formula, space group, case, functional, remark, defect formation energy [eV]
VHf3TaS10, P3m1, "neutral V-on-Hf antisite (site 1 of 3), 45-atom cell, from the pure elements", r2SCAN, doubtful: it includes the strain energy of another functional's geometry, 2.50